Computed values

When fcc tungsten is calculated with GGA-PBE, the DOS within ~0.2 eV of EF is 1.300 states/eV per atom and the avg. Fermi velocity vF is 4.628 10⁵ m/s.
We ran rSCAN on NiAs-type IrSn (P63/mmc) (+4.5% uniaxial strain along [1-100]) and found that its DOS within ~0.2 eV of EF is 0.409 states/eV per atom and its avg. Fermi velocity vF is 7.456 10⁵ m/s.
We ran r²SCAN on B11 ZrAg (P4/nmm) and found that its DOS within ~0.2 eV of EF is 0.540 states/eV per atom and its avg. Fermi velocity vF is 5.038 10⁵ m/s.
We ran optB86b-vdW on Mn3Al (I4/mmm) (-2% biaxial strain in the (001) plane) and found that its DOS within ~0.2 eV of EF is 1.021 states/eV per atom, its avg. Fermi velocity vF is 2.501 10⁵ m/s, its electron spin polarization in an energy window around EF is -42.94 %, its maximum spin magnetic moment on a single atom is 2.354 μB, its elastic strain energy is 3.798 meV/atom and its average in-plane stress (tensile positive) is -2.547 GPa.
When PtAu (P-6m2) is calculated with GGA-PBE (remark: doubtful), the DOS within ~0.2 eV of EF is 0.525 states/eV per atom.
When V2Te3 (R-3) ((0001) in-plane biaxial strain of -1%) is calculated with GGA-PBEsol, the DOS within ~0.2 eV of EF is 1.085 states/eV per atom, the electron spin polarization in an energy window around EF is 77.92 % and the maximum spin magnetic moment on a single atom is 1.978 μB.
When TlLaMg (P-62m) (-0.8% [11-20] uniaxial strain) is calculated with GGA-PBEsol (remark: doubtful), the DOS within ~0.2 eV of EF is 0.260 states/eV per atom.
We ran GGA-PBE on GaAl (R-3m) (+4.5% shear strain between [1-100] and [0001]) and found that its DOS within ~0.2 eV of EF is 0.410 states/eV per atom, its avg. Fermi velocity vF is 14.22 10⁵ m/s, its elastic strain energy is 0.733 meV/atom and its shear stress is 0.052 GPa.
When PbSiGe2 (P-4m2) (constrained to the SnSiGe2 lattice) is calculated with revPBE (remark: doubtful), the DOS within ~0.2 eV of EF is 0.075 states/eV per atom.
When TaZrC2 (P4/mmm) (applied [001]–[110] shear of +4.5%) is calculated with GGA-PBEsol, the DOS within ~0.2 eV of EF is 0.283 states/eV per atom, the avg. Fermi velocity vF is 7.405 10⁵ m/s, the elastic strain energy is 12.99 meV/atom and the shear stress is 7.989 GPa.
We ran DFT-LDA on HfTi2ZrN4 (P2/m) and found that its DOS within ~0.2 eV of EF is 0.405 states/eV per atom.
When WLa2S6 (R-3) is calculated with rSCAN (remark: doubtful), the DOS within ~0.2 eV of EF is 0.093 states/eV per atom.